Simulation summary

- triclinic Nb₂Sn₃S₆Se₄ (P1, triclinic): LDA calculated E_LUMO − E_HOMO 0.057 eV
- Ta5S8, Mo substituting for Ta (site 1 of 3) in a sheet, 1 in 10: r²SCAN substitutional energy 0.60 eV
- Mn2GeO4 (Pbam): HSE06 (remark: not the ground state) maximum spin magnetic moment on a single atom 4.404 μB
- orthorhombic strontium stannate (Imma, orthorhombic), Ir substituting for Sr (Ir(Sr)), 1 in 8: HSE06 calculated maximum bandgap in the neighbourhood of the Fermi energy 1.623 eV, calculated E_LUMO − E_HOMO 1.623 eV, cell spin magnetic moment 3 μB [observed: undoped SrSnO3 (Pnma): band gap = 3.93 eV]
- rhombohedral In₂Ga₂PSb₃ (R3̄m, rhombohedral), neutral In-site vacancy (V(In)), 32-atom cell: vdW-DF2 electronic DOS in a window of about ±0.4 eV centered on the Fermi energy 0.532 states/eV per atom
- Cs2InCrI5Cl (I4mm): PBEsol (remark: not the ground state) mean atomic volume 38.7 Å³ per atom
- monoclinic barium metavanadate (C2/m, monoclinic), neutral O-site vacancy (v(O)) (site 3 of 3), 27-atom cell: PBEsol average displacement of first-nearest-neighbor atoms away from the defect site 0.285 Å, largest atomic shift in the host crystal 0.404 Å
- Fe3Sn (Pm-3m), (111) surface, 4.3 Å film: LDA (remark: doubtful: it includes the strain energy of another functional's geometry) specific surface energy 1.70 J/m2
- WMo2VTe8 (P3m1), neutral Te vacancy (site 2 of 8), 36-atom cell: r2SCAN+rVV10 average displacement of first-nearest-neighbor atoms away from the defect site 0.475 Å, largest atomic shift in the host crystal 1.733 Å
- In2PbBr6 (R3), neutral Cu interstitial, 36-atom cell: r2SCAN+rVV10 cell spin magnetic moment 1 μB, maximum spin magnetic moment on a single atom 0.358 μB
- Mg2AgGaSe4 (I-42m), (100) surface, 6.0 Å film: HISS conduction band minimum below the vacuum level 4.11 eV
- tetragonal Ta₃Pd₂ (I4/mmm, tetragonal), Au substituting for Pd (Au(Pd)), 25% Au: r2SCAN+SOC electronic DOS in a window of about ±0.4 eV centered on the Fermi energy 0.679 states/eV per atom
- RuPdO4, (010) film, about 10 Å thick ({110} on the underlying tetragonal axes): PBEsol electronic DOS in a window of about ±0.2 eV centered on the Fermi energy 0.999 states/eV per atom
- tetragonal TaPd(110) (P4/mmm, tetragonal), 7.9 Å film: LDA (VWN) (remark: doubtful: it includes the strain energy of another functional's geometry) specific surface energy 2.83 J/m2
- triclinic Pb₃CdSn₂Se₆ (P1, triclinic): HSE06 calculated maximum bandgap in the neighbourhood of the Fermi energy 0.766 eV, calculated E_LUMO − E_HOMO 0.766 eV
- cubic AuCuSi (F4̄3m, cubic): r2SCAN+rVV10+SOC mean atomic volume 15.5 Å³ per atom